Calculated properties

optPBE-vdW gives ordered Al$_{0.5}$Ga$_{0.5}$N (P$\bar{3}$m1) an elastic constant C33 of 562.4 GPa, an elastic constant C44 of 145.7 GPa, a Poisson's ratio (Hill average) of 0.202, a longitudinal speed of sound in a polycrystal of 8.980 km/s, a transverse speed of sound in a polycrystal of 5.489 km/s and an elastic Debye temperature of 863.6 K. MACE-MPA-0 (machine-learned potential) gives CoPt$_7$ (I4/mmm) (remark: not the ground state) a formation energy of -0.03 eV per atom.